{"compound": "Bi₂As₂S₃", "space_group": "R3̄m", "method": "optB86b-vdW", "calculated density [g cm⁻³]": 6.39, "energy relative to competing phases [meV atom⁻¹]": 53, "electronic DOS g(E_F) [per eV per atom]": 0.06}
{"compound": "Tl₃TaO₄", "space_group": "P6₃", "method": "r²SCAN", "calculated density [g cm⁻³]": 7.04, "energy relative to competing phases [meV atom⁻¹]": 54}
{"compound": "defect chalcopyrite zinc indium selenide", "method": "r2SCAN+rVV10", "calculated density [g cm⁻³]": 5.41, "energy relative to competing phases [meV atom⁻¹]": -19, "cohesive energy [eV per atom]": 3.28, "expt.": "density = 5.44 g/cm³ (defect chalcopyrite)"}
{"compound": "RuSeS", "space_group": "P2₁3", "method": "r²SCAN", "calculated density [g cm⁻³]": 7.21, "energy relative to competing phases [meV atom⁻¹]": 18, "cohesive energy [eV per atom]": 4.51}
{"compound": "CsCd₄As₃", "space_group": "P4/mmm", "method": "r²SCAN", "calculated density [g cm⁻³]": 5.97, "energy relative to competing phases [meV atom⁻¹]": -14, "cohesive energy [eV per atom]": 2.06}
{"compound": "ZnAl₂GeN₄", "space_group": "Pmn2₁", "method": "r²SCAN", "calculated density [g cm⁻³]": 4.72, "energy relative to competing phases [meV atom⁻¹]": -3}
{"compound": "HgCd₂Te₃", "space_group": "Cmc2₁", "method": "r²SCAN", "calculated density [g cm⁻³]": 6.33, "energy relative to competing phases [meV atom⁻¹]": 8, "cohesive energy [eV per atom]": 2.01}
{"compound": "ε-InSe", "space_group": "P-6m2", "method": "r2SCAN+rVV10", "calculated density [g cm⁻³]": 5.47, "energy relative to competing phases [meV atom⁻¹]": -42, "cohesive energy [eV per atom]": 3.33, "expt.": "InSe (phase not stated): density = 5.55 g/cm³"}